Computed values

r2SCAN+rVV10 gives a surface O atom (bonded to Hf, and to P of the adsorbate; 0.1 Å above the adsorbate-free surface's top heavy atom) beside reacted PCl3 (split into Cl2P (on Hf and O) and Cl (on Hf)) on hydroxylated (-111) face of monoclinic-phase HfO2 bearing 2.3 terminal and 2.3 bridging OH groups per square nanometer (coverage = 0.76/nm2) (remark: other products may be lower) a d_O-Hf of 2.11 Å and a substrate–adsorbate bond distance d(O–P) of 1.54 Å.